Computed values

Formula  Symmetry  System  Method  Result
cubic boron arsenide  F4̄3m  (111)[112̄] shear at a constant hydrostatic pressure of 8 GPa, other stress components relaxed, stress and strain relative to the hydrostatic state  r²SCAN  shear-induced dilatation at 1.4% shear strain 0.0 %; shear-induced dilatation at 3.5% shear strain 0.0 %; shear-induced dilatation at 7% shear strain 0.0 %; shear-induced dilatation at 10.5% shear strain 0.0 %; shear-induced dilatation at 14% shear strain -0.1 %; shear-induced dilatation at 17.5% shear strain -0.2 %
InP  F-43m  ordered alloy with Si on 1 of 8 P sites, neutral In8P7Si cell of symmetry F-43m, in shear on (111) along [11-2], other stresses relaxed  r²SCAN  shear-induced dilatation at 21% shear strain -1.5 %; shear-induced dilatation at 24.5% shear strain -2.0 %; shear-induced dilatation at 28% shear strain -2.7 %; shear-induced dilatation at 31.5% shear strain -3.4 %; shear-induced dilatation at 35% shear strain -4.2 %; shear-induced dilatation at 38.5% shear strain -5.1 %